Simulation summary

According to LAK, BaMo3Se3 (P6_3/m, No. 176) (DFT-r2SCAN optimised crystal structure) has a ballistic conductance per area (across the (0001) plane) of 0.333 ×10¹⁵ S/m², a ballistic conductance per area (across the (10-10) plane) of 0.0227 ×10¹⁵ S/m², a ballistic conductance per area (across the (11-20) plane) of 0.0222 ×10¹⁵ S/m² and a ballistic conductance per area (across the (10-11) plane) of 0.291 ×10¹⁵ S/m².

According to DFT-PBEsol, Lu2Ni2In (P4/mbm) (r2SCAN structure) has a ballistic conductance per area (across the (001) plane) of 0.508 ×10¹⁵ S/m², a ballistic conductance per area (across the (100) plane) of 0.430 ×10¹⁵ S/m², a ballistic conductance per area (across the (110) plane) of 0.452 ×10¹⁵ S/m², a ballistic conductance per area (across the (101) plane) of 0.533 ×10¹⁵ S/m² and a ballistic conductance per area (across the (111) plane) of 0.547 ×10¹⁵ S/m².